Ge_Zn (q = 0) in Ge2MgSrZn (space group I-4m2, tetragonal) (25-atom simulation cell) was studied in mBEEF, where its near-Fermi-level density of states (DOS, window half-width ≈ 0.4 eV) equals 0.332 states/eV per atom.
Within DFT-PBEsol, AsOY (space group Cm, monoclinic) is found to have a near-Fermi-level density of states (DOS, window half-width ≈ 0.4 eV) of 0.152 states/eV per atom.
V_Te (q = 0) (site 1 of 5) in Pt5S2Se3Te5 (space group P3m1, trigonal) (60-atom simulation cell) was studied in MS-PBEl, where its near-Fermi-level density of states (DOS, window half-width ≈ 0.4 eV) equals 0.303 states/eV per atom.
Au substituting for Ag (site 2 of 5) in SrLaAg10 (space group Pmmm) (1 in 20) was studied in r2SCAN+SOC, where its near-Fermi-level density of states (DOS, window half-width ≈ 0.4 eV) equals 0.476 states/eV per atom.
Within DFT-HSE06, Fe_Ni (site 2 of 2) in Al4CuNi2 (space group C2/m, monoclinic) (25% Fe substitution) (remark: doubtful) is found to have a near-Fermi-level density of states (DOS, window half-width ≈ 0.4 eV) of 0.215 states/eV per atom.
Within AM05, L12 NbRh3 is found to have a near-Fermi-level density of states (DOS, window half-width ≈ 0.4 eV) of 0.633 states/eV per atom.
Al_As (site 2 of 3) in As4Co3CuLa2 (space group P-4m2, tetragonal) (25% Al substitution) was studied in DFT-PBEsol, where its near-Fermi-level density of states (DOS, window half-width ≈ 0.4 eV) equals 0.756 states/eV per atom, its spin polarisation in the vicinity of the Fermi level equals -14.02 %, its total spin moment per cell equals 0.708 Bohr magnetons and its largest on-site spin moment equals 0.670 Bohr magnetons.
Within HSEsol, Mg3RhAl3Si2 (space group P31m) is found to have a near-Fermi-level density of states (DOS, window half-width ≈ 0.4 eV) of 0.292 states/eV per atom.
V_Nb (q = 0) in CNbSnTi (space group P-3m1, trigonal) (32-atom simulation cell) was studied in DFT-PBEsol, where its near-Fermi-level density of states (DOS, window half-width ≈ 0.4 eV) equals 0.484 states/eV per atom.
Within BEEF-vdW, a neutral Ni vacancy (site 2 of 4) in Mg3HfNi8 (space group Cm) (36-atom cell) is found to have a near-Fermi-level density of states (DOS, window half-width ≈ 0.4 eV) of 0.886 states/eV per atom.
Within DFT-PBEsol, Cl_N (site 3 of 3) in CNNbTa (space group P3m1, trigonal) (1/12 substitution) is found to have a near-Fermi-level density of states (DOS, window half-width ≈ 0.4 eV) of 0.376 states/eV per atom.
Within HISS, Hf_In (q = 0) in HfInPd2 (space group P4/mmm, tetragonal) (32-atom simulation cell) is found to have a near-Fermi-level density of states (DOS, window half-width ≈ 0.4 eV) of 0.324 states/eV per atom.